Crystal, System, Theory, Remark, "Distance from the Cd atom to its nearest neighbour, Te (charge -2) [Å]", Displacement of the Cd atom from the lattice site (charge -2) [Å], "Distance from the Cd atom to its nearest neighbour, Te (charge -3) [Å]", Displacement of the Cd atom from the lattice site (charge -3) [Å]
2H-molybdenum ditelluride, Cd_Mo, r2SCAN+rVV10, this charge state isn't settled, 2.84, 0.22, 2.85, 0.17